A surface Hf atom (bonded to 6 O, and to F of the adsorbate; 1.9 Å below the adsorbate-free surface's top heavy atom) beside intact adsorbed hexafluorobutadiene on hydroxylated monoclinic HfO2(-111), with 2.3 terminal OH and 2.3 bridging OH per nm² (coverage 0.76 per nm²) was studied in r²SCAN+rVV10 (remark: a bond of the surface opens), where its distance from Hf to its nearest bonded O neighbour equals 1.99 Å, its largest bond length d(Hf–O) equals 2.26 Å and its Hf–F(ads) bond length equals 2.52 Å.